Computed values

hydroxylated monoclinic ZrO₂ (1̄11) facet with 4.5 μ-OH groups per nm², surface Zr atom (bonded to 6 O, and to N of the adsorbate; 1.1 Å below the adsorbate-free surface's top heavy atom) beside intact adsorbed Hf(NMe2)4, coverage 0.75 per nm² by HSE06 ΔSCF on r2SCAN+rVV10 geometries (remark: its lab check passed, but had no case like this; its calibration, in a metal, may not carry over; a bond of the surface opens; less sure for a transition metal in a compound) => Zr 3d5/2 core-level binding energy (CLBE, from the surface's pre-adsorption vacuum level, aligned to one measured peak) 186.40 eV